## ZrHg3(111) surface in Pm-3m
r2SCAN meta-GGA results
remark: on (111), O next to Zr, H to Hg and Zr
dissociation barrier of adsorbed H2O (r2SCAN): 0.66 eV
energy of the H2O dissociation transition state with the r2SCAN functional: -0.293 eV
energy of dissociatively adsorbed H2O with adjacent fragments, using the r²SCAN functional: -1.52 eV

## Rh5Sn3(201) surface in Pbam
r2SCAN meta-GGA results
remark: on (201), next to Rh
dissociation barrier of adsorbed H2O (r2SCAN): 0.88 eV
energy barrier for dissociating gaseous H2O on the surface (r²SCAN): 0.36 eV
energy of the H2O dissociation transition state with the r2SCAN functional: 0.364 eV